Q: What does r2SCAN+rVV10 on rescaled rev-vdW-DF2 geometries give for the Si-terminated IrSi(011) slab with O substituted at one Si site 4.5 Å below the surface (shortest axis b, longest axis c) (remark: the same calculation in rev-vdW-DF2 missed its lab check on pure metals)?
A: The substitution energy (O taken from gaseous H2O minus H2, Si returned to solid Si) is 5.02 eV.

Task: estimate the BEEF-vdW on rescaled rev-vdW-DF2 geometries result for Br in place of one Cu atom in the top plane of the Cu(111) surface (Br relaxes off the site) (remark: the same calculation in rev-vdW-DF2 missed its lab check on pure metals).
Answer: substitution energy (Br taken from gaseous HBr minus ½ H2, Cu returned to solid Cu) -0.80 eV and segregation energy (from the like site 4.1 Å deep, negative if this site is favored) -3.08 eV

Q: What does r2SCAN+rVV10 on rescaled rev-vdW-DF2 geometries give for Ti substituting for one Ni atom at a depth of 2.1 Å in Al/Ni-terminated NiAl(110) (remark: the same calculation in rev-vdW-DF2 missed its lab check on pure metals)?
A: The substitution energy (Ti taken from solid Ti, Ni returned to ferromagnetic solid Ni) is 1.49 eV and the segregation energy (from the like site 4.2 Å deep, negative if this site is favored) is -0.28 eV.

Task: estimate the RPBE on rescaled rev-vdW-DF2 geometries result for C in place of one N atom 0.8 Å below the N-terminated ε-TaN(10-11) surface (remark: the same calculation in rev-vdW-DF2 missed its lab check on pure metals).
Answer: substitution energy (C taken from gaseous CH4 minus 2 H2, N returned to gaseous NH3 minus 3/2 H2) 2.02 eV

Task: estimate the RPBE on rescaled rev-vdW-DF2 geometries result for O in place of one Al atom 2.2 Å below the Al/Ir-terminated IrAl(110) surface (O relaxes off the site) (remark: the same calculation in rev-vdW-DF2 missed its lab check on pure metals; metastable, as the impurity lies over 1 eV lower away from the site).
Answer: substitution energy (O taken from gaseous H2O minus H2, Al returned to solid Al) 6.43 eV

Task: estimate the rev-vdW-DF2 result for substitutional O at the Si site 2.1 Å below the Sc-terminated ScSi(010) surface (axes c < a < b, O relaxes off the site) (remark: this method missed its lab check on pure metals).
Answer: substitution energy (O taken from gaseous H2O minus H2, Si returned to solid Si) -0.18 eV and segregation energy (from the like site 5.4 Å deep, negative if this site is favored) -0.25 eV

Q: What does BEEF-vdW on rescaled rev-vdW-DF2 geometries give for a single Br-for-Ti substitution 4.2 Å under the Al-terminated (110) face of γ-phase TiAl (Miller indices in the 4-atom cell setting) (remark: the same calculation in rev-vdW-DF2 missed its lab check on pure metals)?
A: The substitution energy (Br taken from gaseous HBr minus ½ H2, Ti returned to solid Ti) is 2.68 eV.

Q: What does RPBE on rescaled rev-vdW-DF2 geometries give for W in place of one Si atom 4.4 Å below the Si-terminated tetragonal MoSi2(112) surface (remark: the same calculation in rev-vdW-DF2 missed its lab check on pure metals)?
A: The substitution energy (W taken from solid W, Si returned to solid Si) is 2.43 eV.